compound  theory  remark  formation energy (against CH4(g) and H2(g)) [eV]
CCHCHCHCC* on Al-terminated RuAl(100)  rev-vdW-DF2  this method missed its lab check  8.76